When an O atom (bonded to 1 Ga and 2 Zn; 3.37 Å from the defect) at an O vacancy (charge 0; the missing O was bonded to 2 In and 2 Zn; nearest metals In at 2.1 Å, In at 2.1 Å, Zn at 2.5 Å, Zn at 2.6 Å and Ga at 3.7 Å) in amorphous InGaZnO4 of low density (5.24 g/cm³) is calculated with HSE06 on r2SCAN geometries (remark: such values missed their lab check; a learned potential made the glass; includes a lasting rearrangement of the glass), the ¹⁷O C_Q is 4.93 MHz.

When an O atom (in C2H7HfO3Zn; bonded to H, Hf and Zn) of the adsorbed product of the step Hf-O-H* + ZnEt2 → Hf-O-ZnEt* + C2H6 (earlier: HfCl4 binds at O-H and loses Cl as HCl, then H2O replaces the grafted group's Cl with OH, releasing HCl (three times)) on OH-terminated α-cristobalite SiO2(101) bearing 4.9 single Si–OH groups per square nanometer (surface concentration Γ = 0.61 nm⁻²) is calculated with HSE06 ΔSCF on r2SCAN+rVV10 geometries (remark: not checked against measurements; the product may have lower forms), the O 1s binding energy shift relative to O bonded to 2 H in gas-phase H2O is -2.00 eV.